{"formula": "hydroxylated MgO(111), with 13.1 bridging OH per nm²", "case": "reaction O-H* + MgCp2 → O-Mg(C5H5)* + CpH (first ligand exchange), 0.91 nm² cell", "xc": "RPBE//r2SCAN+rVV10", "remark": "not checked against measurements", "reactant adsorption energy (negative if bound) [eV]": 0.24, "reaction energy from separated reactants to separated products [eV]": -0.39, "E(adsorbed products) − E(separated reactants), before desorption [eV]": -0.12, "ΔE_des of the gaseous product [eV]": -0.27}
{"formula": "PbPt₂O₄", "sg": "P1̄, triclinic", "case": "r²SCAN geometry, a < b < c setting", "xc": "LAK + Boltzmann transport with a constant mean free path", "remark": "the same calculation in r2SCAN missed its lab check; so anisotropic that a polycrystal's value can lie far from the mean", "single-band carrier concentration at 295 K from the absolute value of the mean R_H [×10²² cm⁻³]": 2.39, "μ_H/λ at 295 K (mean free path λ in nm) [cm² V⁻¹ s⁻¹]": 0.912}
{"formula": "(111)-oriented silicon in which every top surface atom carries one Br atom", "case": "etch step (*Si)3SiBr + HF(g) → (*Si)3SiF + HBr(g) (HF replacing Br), 1.15 nm² surface cell", "xc": "transition-state theory on HSE06-D3(BJ)//r2SCAN+rVV10 with a CCSD(T) cluster correction", "remark": "r2SCAN+rVV10 missed its lab check on barriers; a higher saddle may lie on the way", "log10 of the reaction rate per free site in s⁻¹ from the gas phase at 1 Torr and 25 °C": -28.1, "log10 of the reaction rate per free site in s⁻¹ from the gas phase at 1 Torr and 250 °C": -15.0, "log10 of the reaction rate per free site in s⁻¹ from the gas phase at 1 Torr and 600 °C": -7.9, "decadic logarithm of the barrier-crossing rate constant in s⁻¹ from the adsorbed state at 25 °C": -21.7}
{"formula": "electron-induced loss of a singly charged fluorine cation from gas-phase CF₃SF₅ leaving neutral SF₄CF₃ and 2 free electrons", "case": "parent molecule: trifluoromethylsulfur pentafluoride", "xc": "B2GP-PLYP-D3(BJ)//ωB97X-D3(BJ)", "remark": "not checked against measurements", "thermodynamic threshold (T = 0 K) [eV]": 21.59}
{"formula": "N_O in a-InGaZnO₄", "case": "at an O site originally bonded to In at 2.06 Å, Zn at 2.16 Å, In at 2.21 Å, In at 2.24 Å, Fermi level at the conduction band minimum, against ½N2 and ½O2", "xc": "HSE06", "remark": "a learned potential made the glass; not checked against measurements, and a related check on crystals missed; one site in one model", "E^f (q = +1) [eV]": 6.39}
{"formula": "an isolated pair of neutral F and Pb atoms", "case": "lowest electronic state found, classical scattering by the repulsive part of the potential, by centre-of-mass energy", "xc": "scalar-relativistic ωB97M-V", "remark": "not checked against measurements", "momentum transfer cross-section σ_mt at a collision energy of 100 eV [Å²]": 3.52, "momentum transfer cross-section σ_mt at a collision energy of 300 eV [Å²]": 2.14, "momentum transfer cross-section σ_mt at a collision energy of 1000 eV [Å²]": 1.10, "momentum transfer cross-section σ_mt at a collision energy of 3000 eV [Å²]": 0.535}
{"formula": "F at the asymmetric 70° grain boundary (10 -6 -4 1)/(8 -6 -2 -9) in hcp Ru", "case": "lowest arrangement found, 7.94 solute atoms per nm²", "xc": "r2SCAN + Landauer transport", "remark": "this method missed its lab check on pure metals' clean boundaries; the solute changed the boundary's structure; a lower structure may exist", "segregation-induced change in GB specific resistance [fΩ m²]": 0.396, "area-specific resistance [fΩ m²]": 1.16, "R̄ (incident from (10 6̄ 4̄ 1) grain) [%]": 62.3, "R̄ (incident from (8 6̄ 2̄ 9̄) grain) [%]": 66.9, "Landauer conductance per unit area [×10¹⁵ S/m²]": 0.5588}
{"formula": "α-Al₂O₃", "case": "Zn_Al center, μ_i = μ_i(pure element) for every species", "xc": "HSE06", "remark": "a lower state may be missing; not checked against measurements", "E_form (E_F at midgap) [eV]": 3.96, "q minimizing the formation energy E_f(q) at E_F = E_g/2 above the VBM [e]": -1, "energy of formation for net charge +1 with the electron chemical potential at the VBM [eV]": 6.40, "energy of formation for net charge 0 with the electron chemical potential at the VBM [eV]": 7.00, "energy of formation for net charge -1 with the electron chemical potential at the VBM [eV]": 8.01}
{"formula": "clean Ge(001)-2×1, strained by −1.5% in its plane", "case": "reaction SiH2Cl2(g) → SiHCl2* + H* (dissociative adsorption) at the two atoms of one dimer (bare Ge and bare Ge), 2.48 nm² cell", "xc": "r2SCAN+rVV10", "Si-Ge bond length of the newly formed bond in the product [angstrom]": 2.35, "H-Ge bond length of the newly formed bond in the product [angstrom]": 1.54}
{"formula": "gaseous [GaPh3]2", "xc": "PBE0-D3(BJ)", "r(Ga-C) between the central atom and the ligand [angstrom]": 1.946, "IAO partial charge of the central Ga atom [e]": 0.76, "net Bader charge on the Ga center [e]": 1.32, "spacing between the two central atoms [angstrom]": 3.821}
{"formula": "a-TiO₂ with a surface OH coverage of 4.1 per nm²", "case": "reaction C6H11O* + H2 → C6H12O + H* at a full inhibitor layer of 3-hexyne (bound by hexyne + H* → C6H11*; 2.7 per nm²), cell footprint 1.46 nm², gas pressure set to 10 Pa", "xc": "transition-state theory on HSE06-D3(BJ)//r2SCAN+rVV10", "remark": "r2SCAN+rVV10 missed its lab check on layers' densities and losses; one patch of a glass that a learned potential made; the loss may only thin the layer", "log10(r_net / s⁻¹) per site at 150 °C, competing reactions neglected": -17.8, "log10(r_net / s⁻¹) per site at 250 °C, competing reactions neglected": -13.0, "log10(r_net / s⁻¹) per site at 350 °C, competing reactions neglected": -10.1, "log10(r_net / s⁻¹) per site at 450 °C, competing reactions neglected": -8.3}
{"formula": "hydroxylated (1̄11) surface of monoclinic ZrO₂, with 4.5 bridging OH groups per nm²", "case": "reaction O-H* + HfCl4 → O-HfCl3* + HCl at a full inhibitor layer of (dimethylamino)trimethylsilane (bound by SiMe3(NMe2) + H* → SiC3H9* + C2H7N; 3.0 per nm²), less one molecule per cell,, 1.33 nm² supercell", "xc": "r2SCAN+rVV10", "TS bond length of the reacting H–Cl pair [angstrom]": 1.40, "TS bond length of the reacting Hf–O pair [angstrom]": 2.12, "TS bond length of the reacting O–H pair [angstrom]": 1.47, "TS bond length of the reacting Hf–Cl pair [angstrom]": 3.22}
{"formula": "the reaction SiH3F* → SiH3* + F* on Co/Si-terminated CoSi(100)", "xc": "rev-vdW-DF2", "remark": "not checked against measurements", "reaction energy E_rxn, non-interacting separate adsorbates [eV]": -0.07}
{"formula": "GaAs", "sg": "F4̄3m, cubic", "case": "slip by 1/2[1-10] on (111), shuffle plane, n-type with a carrier density of 10×10²⁰ cm⁻³", "xc": "r²SCAN", "magnitude of the slip vector [angstrom]": 4.008}
{"formula": "gaseous SiMe3(SiMe3)", "xc": "PBE0-D3(BJ)", "μ [D]": 0.00, "HOMO eigenvalue [eV]": -6.80, "computed E_gap (HOMO-LUMO) [eV]": 6.50, "zero-point correction [kJ/mol]": 582.9, "molar entropy under standard conditions of pressure, 298 K [J/(mol K)]": 487, "harmonic frequency of the mode with the highest IR intensity [cm-1]": 838}
{"formula": "HfPdSi", "sg": "Pnma, orthorhombic", "case": "r2SCAN-relaxed structure, b < a < c", "xc": "r2SCAN+SOC", "remark": "its Fermi surface is small, so slight doping could change this greatly", "⟨v_F⟩ [×10⁵ m/s]": 3.63}